[HSE06 on r2SCAN+rVV10 geometries] polar orthorhombic (Pca21) ZrO2 with Ge on 6.25% of the cation sites and Sn on 6.25% of the cation sites, stress-free, one quasi-random Zr28Ge2Sn2O64 cell, uniform polarization reversal through the tetragonal structure (remark: not checked against measurements; the path passes a structure below both polar states): switching barrier = 18.1 meV per formula unit
[HSE06 on r2SCAN+rVV10 geometries] polar orthorhombic (Pca21) ZrO2 with Sr on 6.25% of the cation sites and compensating vacancies on 3.12% of the O sites, (001) film at +2% biaxial strain, one quasi-random Zr30Sr2O62 cell, uniform polarization reversal with oxygen crossing the cation planes, through Pbcm (remark: not checked against measurements): switching barrier = 156.9 meV per formula unit
[r2SCAN] polar orthorhombic (Pca21) HfO2 with Lu on 6.25% of the cation sites and compensating vacancies on 1.56% of the O sites, (001) film at -2% biaxial strain, one quasi-random Hf30Lu2O63 cell, uniform polarization reversal through the tetragonal structure (remark: not checked against measurements): switching barrier = 65.0 meV per formula unit, energy of the reversed state relative to the start, with the dopants left in place = 13.4 meV per formula unit, spontaneous polarization (half the charge switched along c) = 53.9 μC/cm²
[r2SCAN+rVV10] Mg,Ta-codoped polar orthorhombic Hf0.5Zr0.5O2 (Pca2₁) with 3.12% Mg and 6.25% Ta on the cation sites, stress-free, one quasi-random Zr15Hf14Ta2MgO64 cell, uniform polarization reversal with the polar and spacer layers swapping roles (remark: not checked against measurements; another path to the same state is lower): switching barrier = 85.2 meV per formula unit